rVV10 gives ZrHf2Se4Te2 in P3m1 (on the lattice of ZrPt2Se4Te2) a lowest optical phonon frequency at Γ (imaginary shown as negative) of 36.00 cm-1.
GGA-PBEsol gives LaLiAuAg in R3m a single-crystal elastic constant C13 of 52.61 GPa, a single-crystal elastic constant C33 of 62.90 GPa, a single-crystal elastic constant C44 of 18.99 GPa, a Drude plasma energy ħω_p averaged over directions of 2.982 eV, an in-plane Drude plasma frequency of 3.174 eV and a Drude plasma frequency for light polarized along c of 2.556 eV.